First-principles data

## ZrSn2GeSi2N8 (Pm)
MACE-MPA-0 (machine-learned potential) results
atomic volume: 14 Å³/atom

## SnGeSi2O8 (P1), (001) in-plane biaxial strain of +1.5%
PET-OMat-S (machine-learned potential) results
atomic volume: 18 Å³/atom